DFT results

| Formula | Symmetry | Method | Computed bandgap energy [eV] |
|---|---|---|---|
| In6Mg5Sc | Immm, orthorhombic | DFT (r2SCAN) | 0.00 |